Computed values

Ba2GaSn6 (space group Fm-3m) was studied in DFT (r2SCAN), where its formation energy from the elements equals -0.35 eV per atom.
Within rVV10, a two-dimensional crystal of InSbSe3 (space group Cmc2_1) (1 layer) is found to have a formation energy from the elements of -0.29 eV per atom.